MgZn4CoO6 (P3m1)
functional: PBE
remark: not the ground state
volume: 12 Å³ per atom